DFT results

compound & case & theory & remark & highest harmonic vibrational frequency of H [cm⁻¹] & net Bader charge of H [e] \\
\hline
one H trapped in an O vacancy in amorphous InGaZnO$_{4}$ & Ga–H configuration (1.57 Å), 2.62 Å between H and the closest O, charge state q = +1 & r²SCAN & a learned potential made the glass; this method's wavenumbers just missed their lab check & 1831 & -0.41 \\